{"formula": "orthorhombic RbBi(SCN)₄", "sg": "No. 18", "xc": "DFT-r2SCAN", "electrons per atom (filled shells, C 2p)": 2.1, "band centre from the valence band top (filled shells, C 2p) [eV]": -3.95, "electrons per atom (filled shells, N 2p)": 3.8, "band centre from the valence band top (filled shells, N 2p) [eV]": -3.33, "electrons per atom (filled shells, S 3p)": 4.2, "band centre from the valence band top (filled shells, S 3p) [eV]": -1.89}
{"formula": "orthorhombic intermetallic Mg₅PtAu₆", "sg": "No. 71", "xc": "DFT-r2SCAN", "electrons per atom (filled shells, Pt 5d)": 9.3, "band centre from the Fermi level (filled shells, Pt 5d) [eV]": -2.69, "electrons per atom (filled shells, Au 5d)": 9.8, "band centre from the Fermi level (filled shells, Au 5d) [eV]": -5.00}
{"formula": "monoclinic GeSbS", "sg": "No. 12", "xc": "r2SCAN+rVV10", "electrons per atom (filled shells, Ge 4s)": 1.4, "band centre from the Fermi level (filled shells, Ge 4s) [eV]": -9.14, "electrons per atom (filled shells, Ge 4p)": 2.4, "electrons per atom (filled shells, Sb 5s)": 1.8, "band centre from the Fermi level (filled shells, Sb 5s) [eV]": -8.53, "electrons per atom (filled shells, Sb 5p)": 3.1}
{"formula": "tetragonal intermetallic RhPt₆Sn", "sg": "No. 123", "xc": "DFT-r2SCAN", "electrons per atom (filled shells, Rh 4d)": 8.1, "band centre from the Fermi level (filled shells, Rh 4d) [eV]": -2.73, "electrons per atom (filled shells, Pt 5d)": 9.0, "band centre from the Fermi level (filled shells, Pt 5d) [eV]": -3.47, "electrons per atom (filled shells, Sn 5s)": 1.4, "band centre from the Fermi level (filled shells, Sn 5s) [eV]": -8.77}